Simulation summary

r2SCAN+rVV10 run on hexagonal HoHCl2(0001) surface in P6_3/mmc, No. 194 finished: γ_surf = 0.11 J/m²